Simulation summary

Within DD-PBE0, two H atoms trapped in an O vacancy in low-density amorphous InGaZnO$_{4}$ (ρ = 5.53 g/cm³) (remark: a learned potential made the glass; not checked against measurements) is found to have a standard deviation over vacancy sites of the energy change per H on trapping H from H$_{2}$ gas, charge 0 for the empty and 0 for the filled vacancy, Fermi level at the conduction band minimum (CBM) of 0.34 eV and a standard deviation over vacancy sites of the energy change per H on trapping H from H$_{2}$ gas, charge +2 for the empty and 0 for the filled vacancy, Fermi level at the conduction band minimum (CBM) of 0.39 eV.